First-principles data

We ran r2SCAN+rVV10 on Rb3La2UTe6 in C2/m and found that its Nv at 300 K is 9e+20 cm^-3, its energy separation to the next valence band of the same spin is 0.00 eV and its magnitude of the VBM offset between spin channels is 1.39 eV.

When Fe10OF19 in Amm2 is calculated with r2SCAN+U, the Nv at 300 K is 5.6e+20 cm^-3, the energy separation to the next valence band of the same spin is 0.12 eV and the magnitude of the VBM offset between spin channels is 0.11 eV.

When NiMnV4O12 in C2 is calculated with r2SCAN+U, the Nv at 300 K is 1.1e+21 cm^-3, the energy separation to the next valence band of the same spin is 0.09 eV and the magnitude of the VBM offset between spin channels is 1.29 eV.

We ran r2SCAN+U+rVV10 on RbNiRhBr6 in P312 and found that its Nv at 300 K is 1.1e+21 cm^-3, its energy separation to the next valence band of the same spin is 0.00 eV and its magnitude of the VBM offset between spin channels is 0.01 eV.

We ran r2SCAN+U+rVV10 on Rb3LiCr2Br9 in P-3m1 and found that its Nv at 300 K is 9.7e+19 cm^-3, its energy separation to the next valence band of the same spin is 1.01 eV and its magnitude of the VBM offset between spin channels is 1.10 eV.

We ran r2SCAN+rVV10 on Am4OBr6 in P6_3mc and found that its Nv at 300 K is 4.3e+20 cm^-3 and its energy separation to the next valence band of the same spin is 0.00 eV.

We ran r2SCAN+U+rVV10 on RbTl3Cr2Cl9 in P-3m1 and found that its Nv at 300 K is 1.2e+20 cm^-3, its energy separation to the next valence band of the same spin is 1.47 eV and its magnitude of the VBM offset between spin channels is 2.13 eV.

We ran r2SCAN+rVV10 on C34H32N4O8Zn2 in P-1 and found that its Nv at 300 K is 1.9e+21 cm^-3 and its energy spacing of the two uppermost valence bands is 0.00 eV.

When C18H30Ni2O24Zn in C2 is calculated with r2SCAN+U+rVV10, the Nv at 300 K is 9.4e+20 cm^-3, the energy separation to the next valence band of the same spin is 0.00 eV and the magnitude of the VBM offset between spin channels is 0.30 eV.

We ran r2SCAN on LiLaAmSbO6 in P-1 and found that its Nv at 300 K is 1e+21 cm^-3, its energy separation to the next valence band of the same spin is 0.01 eV and its magnitude of the VBM offset between spin channels is 1.86 eV.

When K2MoI4Cl2 in C2/m is calculated with r2SCAN+U+rVV10, the Nv at 300 K is 2.4e+19 cm^-3, the energy separation to the next valence band of the same spin is 0.29 eV and the magnitude of the VBM offset between spin channels is 0.05 eV.

We ran r2SCAN+U on Nd2Mo2O7 in I4_1/a and found that its Nv at 300 K is 1.8e+20 cm^-3, its energy separation to the next valence band of the same spin is 0.03 eV and its magnitude of the VBM offset between spin channels is 2.08 eV.

We ran r2SCAN on Eu2H3Br in P-3m1 and found that its Nv at 300 K is 2.2e+18 cm^-3, its energy separation to the next valence band of the same spin is 0.64 eV and its magnitude of the VBM offset between spin channels is 2.13 eV.

When K2MnO4 in Pnma is calculated with r2SCAN+U, the Nv at 300 K is 1.6e+20 cm^-3, the energy separation to the next valence band of the same spin is 0.00 eV and the magnitude of the VBM offset between spin channels is 1.53 eV.

We ran r2SCAN+U on K3UCl7 in Cm and found that its Nv at 300 K is 9.5e+20 cm^-3, its energy separation to the next valence band of the same spin is 0.07 eV and its magnitude of the VBM offset between spin channels is 0.40 eV.

When Rb3AmF8 in I4/mmm is calculated with r2SCAN, the Nv at 300 K is 7.1e+20 cm^-3, the energy separation to the next valence band of the same spin is 0.52 eV and the magnitude of the VBM offset between spin channels is 0.66 eV.

When Cr2VO5 in I41/amd is calculated with r2SCAN+U, the Nv at 300 K is 1.4e+19 cm^-3, the energy separation to the next valence band of the same spin is 0.98 eV and the magnitude of the VBM offset between spin channels is 2.62 eV.

We ran r2SCAN+U on BaLa5Cr5TiO18 in P3 and found that its Nv at 300 K is 6.2e+20 cm^-3, its energy separation to the next valence band of the same spin is 0.02 eV and its magnitude of the VBM offset between spin channels is 0.01 eV.

We ran r2SCAN+U+rVV10 on RbHg2MnBr8 in P-1 and found that its Nv at 300 K is 5.3e+19 cm^-3, its energy separation to the next valence band of the same spin is 0.12 eV and its magnitude of the VBM offset between spin channels is 0.24 eV.

When NaBi2MnO6 in R3 is calculated with r2SCAN+U, the Nv at 300 K is 5.4e+20 cm^-3, the energy separation to the next valence band of the same spin is 0.32 eV and the magnitude of the VBM offset between spin channels is 0.10 eV.

When Na4MgNi4O10 in P1 is calculated with r2SCAN+U, the Nv at 300 K is 5.8e+20 cm^-3, the energy separation to the next valence band of the same spin is 0.12 eV and the magnitude of the VBM offset between spin channels is 0.84 eV.

When KCrVBr6 in P-31c is calculated with r2SCAN+U+rVV10, the Nv at 300 K is 1.4e+21 cm^-3, the energy separation to the next valence band of the same spin is 0.00 eV and the magnitude of the VBM offset between spin channels is 1.54 eV.

When Li2GaMoF8 in Cmmm is calculated with r2SCAN+U, the Nv at 300 K is 2.6e+20 cm^-3, the energy separation to the next valence band of the same spin is 0.05 eV and the magnitude of the VBM offset between spin channels is 2.82 eV.

We ran r2SCAN+U on Na2V3O5(PO4)2 in Pccn and found that its Nv at 300 K is 1.3e+21 cm^-3, its energy separation to the next valence band of the same spin is 0.00 eV and its magnitude of the VBM offset between spin channels is 1.56 eV.

When RbW3Cl9 in P-3 is calculated with r2SCAN+U, the Nv at 300 K is 2e+20 cm^-3, the energy separation to the next valence band of the same spin is 0.01 eV and the magnitude of the VBM offset between spin channels is 0.00 eV.

When Eu2H3I in P-3m1 is calculated with r2SCAN, the Nv at 300 K is 3.5e+18 cm^-3, the energy separation to the next valence band of the same spin is 0.61 eV and the magnitude of the VBM offset between spin channels is 2.07 eV.

When CrSeCl in P3m1 is calculated with r2SCAN+rVV10, the Nv at 300 K is 4.3e+20 cm^-3, the energy separation to the next valence band of the same spin is 0.00 eV and the magnitude of the VBM offset between spin channels is 0.09 eV.

When Mg2MnMoO6 in P1 is calculated with r2SCAN+U, the Nv at 300 K is 5.3e+19 cm^-3, the energy separation to the next valence band of the same spin is 0.81 eV and the magnitude of the VBM offset between spin channels is 2.00 eV.

When CsCaCrCl6 in P312 is calculated with r2SCAN+U+rVV10, the Nv at 300 K is 5.2e+20 cm^-3, the energy separation to the next valence band of the same spin is 0.00 eV and the magnitude of the VBM offset between spin channels is 0.29 eV.

When Li4MnF7 in P-1 is calculated with r2SCAN+U, the Nv at 300 K is 4.3e+20 cm^-3, the energy separation to the next valence band of the same spin is 1.51 eV and the magnitude of the VBM offset between spin channels is 0.36 eV.

When KMnCrCl5 in C2/c is calculated with r2SCAN+U+rVV10, the Nv at 300 K is 7.5e+20 cm^-3, the energy separation to the next valence band of the same spin is 0.00 eV and the magnitude of the VBM offset between spin channels is 1.45 eV.

When C13H13CuN3O3 in P2_1 is calculated with r2SCAN+rVV10, the Nv at 300 K is 9.5e+19 cm^-3, the energy separation to the next valence band of the same spin is 0.11 eV and the magnitude of the VBM offset between spin channels is 0.04 eV.